CdSbO2F in P21/m
functional: r2SCAN+D3(BJ)
minimum distance from O to its nearest neighbors: 1.957 Å
first-shell O bond distance (max.): 2.136 Å

AgCuAsO4 in I-4, shear strain of +1.5% between the [100] and [001] directions
functional: DFT (r2SCAN)
remark: doubtful: two programs disagree under PBEsol
minimum distance from O to its nearest neighbors: 1.699 Å
first-shell O bond distance (max.): 1.700 Å

NbOCl2Br in C2/m
functional: r2SCAN+D3(BJ)
minimum distance from O to its nearest neighbors: 1.911 Å
first-shell O bond distance (max.): 1.911 Å